compound	system	theory	remark	result
clean α-Al<sub>2</sub>O<sub>3</sub>(0001)	etch step (*Cl)2(*O)3AlCl → the surface without it + AlCl3(g) (AlCl3 leaving; once the site has reacted with 3 HCl), 1.37 nm² surface cell	HSE06-D3(BJ)//r2SCAN+rVV10	not checked against measurements	net reaction energy after product desorption 6.13 eV
gas-phase reaction Al(SiCl3)Cl2 → AlCl2 + SiCl3	-	r2SCAN-D4//PBE0-D3(BJ)	not checked against measurements	BDE_298 264.0 kJ/mol